First-principles data

r²SCAN run on Zr3Zn3N in Fd-3m, no. 227, element: Zn finished: mean binding energy of the Zn = 1.77 eV, mean voltage for removing all the Zn = 0.89 V, swelling with the Zn, against the emptied crystal = 4.5 %, energy above rivals with all the Zn removed = 881 meV per atom